Relaxed structures from a DFT study of a free-standing 1.12 nm thick (101) film of Mo2N (I41/amd); 18 atomic layers, both faces Mo-terminated and cut 0.94 Å above the next Mo/N layer

They can include metastable forms, forms that only their symmetry keeps from distorting, and reference structures, such as a clean host or a free molecule. Many lattices were held, and may come from another functional.

A film (12 Mo and 6 N atoms), relaxed in PBEsol:
18
Lattice="4.2553 0 0 2.1277 4.4976 0 0 0 25.4" pbc="T T F"
Mo 4.255 2.3 7.826
N 4.255 4.169 8.409
Mo 2.128 3.817 8.578
N 4.255 1.214 9.444
Mo 2.128 1.359 9.503
Mo 4.255 3.062 10.391
Mo 4.255 0.166 11.288
Mo 2.128 1.888 12.184
N 4.255 2.024 12.237
N 2.128 3.748 13.163
Mo 4.255 3.884 13.216
Mo 4.255 1.108 14.112
Mo 2.128 2.71 15.009
Mo 4.255 4.413 15.897
N 4.255 0.06 15.956
Mo 4.255 1.955 16.822
N 2.128 1.602 16.991
Mo 2.128 3.471 17.574

A film (12 Mo and 6 N atoms), relaxed in r2SCAN:
18
Lattice="4.2553 0 0 2.1277 4.4976 0 0 0 25.4" pbc="T T F"
Mo 4.255 2.316 7.772
N 4.255 4.203 8.364
Mo 2.128 3.807 8.509
N 4.255 1.216 9.395
Mo 2.128 1.39 9.484
Mo 4.255 3.074 10.36
Mo 4.255 0.162 11.256
Mo 2.128 1.876 12.164
N 4.255 2.024 12.24
N 2.128 3.748 13.16
Mo 4.255 3.895 13.236
Mo 4.255 1.112 14.144
Mo 2.128 2.698 15.04
Mo 4.255 4.381 15.916
N 4.255 0.058 16.005
Mo 4.255 1.965 16.891
N 2.128 1.569 17.036
Mo 2.128 3.456 17.628
